1. a Si vacancy near the interface of HfO2/SiO2 on Si0.75Ge0.25(001) strained to Si, 4.5 Å into the Si0.75Ge0.25 from interface 4, the lower (001) face of Si0.75Ge0.25 against SiO2, at a site bonded to 1 Ge + 3 Si: HSE06 (remark: one site in one model; one charge is only metastable; includes a wider rearrangement of the stack; not converged with the cell's size; this method missed its lab check) defect transition level above the valence band of Si0.75Ge0.25 for charge +2 → +1, without lattice relaxation after the transition -0.19 eV, relaxation energy after the vertical transition from charge +2 to +1 0.16 eV, configuration coordinate displacement ΔQ for the +2/+1 transition 2.2 amu^½ Å